DFT results

Calculations on (cyclopentadienyl)tris(dimethylamido)hafnium adsorbed on a full inhibitor layer of CF3COOH (bound by CF3COOH → C2OF3* + O* + ½ H2; 3.4 per nm²) on bare W(110) (1.48 nm² cell, gas at 10 Pa) with transition-state theory on r2SCAN+rVV10 (remark: not checked against measurements; the adsorbed precursor is ionized, so this holds only at about one per cell; with estimated vibrations) yield a log10 of the equilibrium fractional coverage by the intact molecule at 250 °C, ignoring reactions of -3.5.

With HSE06 ΔSCF on r2SCAN geometries, we obtain for a Zn atom (neighbours O at 1.90, 1.99 and 2.09 Å; H at 1.65 Å; nearest metal Zn at 2.77 Å; 1.65 Å from the defect) at an O vacancy holding one H (charge +1; as H on metal; the missing O was bonded to 1 In, 1 Ga and 2 Zn; nearest metals Zn at 2.0 Å, Zn at 2.0 Å, In at 2.5 Å, Ga at 2.9 Å and Ga at 3.2 Å) in amorphous 3:1:2 indium-gallium-zinc oxide (remark: not checked against measurements; a learned potential made the glass; without the cell's charged background, about 0.2 eV higher per unit of positive charge) a Zn 2p core-level shift (CLS) from the mean Zn binding energy in the pristine film of 0.21 eV.

Calculations on a shorted capacitor of tetragonal (P4mm) BaTiO3 (001) between SrO-ended SrRuO3(001) electrodes (17 cation planes thick, ending in TiO2, at -3% biaxial strain, cubic perovskite SrRuO3 strained to fit the film, abrupt single-domain model) with spin-polarized r2SCAN+rVV10 on geometries relaxed without spin (remark: the same calculation in HSE06 missed its lab check; sensitive to spin; carriers spilled into the film in r2SCAN+rVV10, so barriers and fields reflect a pinned band edge, not the interface) yield an electron Schottky barrier height with polarization pointing away from the interface of 1.21 eV, an electron Schottky barrier height with polarization pointing toward the interface of -0.02 eV, a φBp at the interface where P points from the electrode into the film of 1.09 eV and a hole Schottky barrier height with polarization pointing toward the interface of 2.32 eV.

Calculations on gaseous Mo(allyl)3 (name: tris(allyl)molybdenum) with ωB97M-V//ωB97X-D3(BJ) yield an energy of the relaxed anion relative to the anion at the neutral geometry of -0.22 eV.

With rev-vdW-DF2, we obtain for ZnF2(ads) on Rh(111) (remark: this method missed its lab check; some starts fell apart, so it may be short-lived) an adsorption energy (negative values indicate binding) of -1.30 eV and a formation energy referenced to solid Zn and gas-phase HF and H2 of -0.88 eV.

Calculations on gaseous ZnMe(OSiH3) (name: methyl(siloxo)zinc) with B2GP-PLYP-D3(BJ)//ωB97X-D3(BJ) (remark: not checked against measurements) yield an ionisation energy (vertical) of 10.56 eV, an adiabatic ionization energy of 9.96 eV, an adiabatic electron affinity (AEA) of 0.04 eV and an anion vertical detachment energy of 1.06 eV.

With r2SCAN+rVV10, we obtain for a surface Mo atom (bonded to H and 10 Mo, and to Si of the adsorbate; 0.1 Å above the adsorbate-free surface's top heavy atom; one of 5 alike) beside reacted trisilylamine (split into H7NSi3 (on Mo) and 2 × H (on Mo)) on clean Mo(110) (coverage 0.89 per nm²) (remark: other products may be lower) a Mo-H bond distance of 1.92 angstrom, a minimum Mo–Mo bond length of 2.67 angstrom, a largest bonded Mo–Mo distance of 3.17 angstrom and a substrate–adsorbate bond distance d(Mo–Si) of 2.56 angstrom.

With HSE06-D3(BJ)//r2SCAN+rVV10, we obtain for the reaction N-H* + benzaldehyde → N-(benzaldehyde·H)* on amorphous Si3N4 with surface densities of 4.3 NH2 and 4.3 NH per nm² (1.16 nm² cell) (remark: r2SCAN+rVV10 missed its lab check on barriers; its edge-sharing tetrahedra may be unusually reactive; one patch of a glass that a learned potential made; the slab has a lower form) an Ea from the adsorbed state of 0.96 eV and an energy of the transition state with respect to the separated reactants of 0.08 eV.